r2SCAN+rVV10 run on Ba2NdInS5 in No. 36 finished: hole effective mass along the b axis = 0.52 mₑ, mh* (∥ a) = 3.1 mₑ, hole eff. mass (c direction) = 3.5 mₑ
r2SCAN run on ZrInAl2 in P4/mmm finished: density of states at the Fermi level = 0.51 per eV per atom
r2SCAN run on CaNi5Ge2 in No. 71 finished: incompressibility = 133 GPa
r2SCAN run on Ba2SrTeO6 in Fm-3m finished: max. NQR freq. (O) = 1.64 MHz
r2SCAN run on VIr in No. 63 finished: magnetization M = 0.00 Bohr magnetons per atom
r2SCAN run on Hf2AlB6 in P6/mmm finished: electric field gradient Vzz at Hf = 6.68 ×10²¹ V/m², EFG asymmetry (Hf) = 0.00, Hf quadrupolar coupling constant CQ (absolute value) = 544 MHz, max. NQR freq. (Hf) = 117 MHz, electric field gradient Vzz at Al = 0.99 ×10²¹ V/m², EFG asymmetry (Al) = 0.00
r2SCAN+U run on MgW4O12 in P1 finished: single-crystal elastic constant C45 = 3.4 GPa, single-crystal elastic constant C46 = 6.2 GPa, single-crystal elastic constant C56 = -11.1 GPa
r2SCAN run on Ni4IrPd3 in No. 139 finished: reflectance at 450 nm = 65 %, reflectance at 550 nm = 70 %, reflectance at 633 nm = 73 %, reflectance at 650 nm = 73 %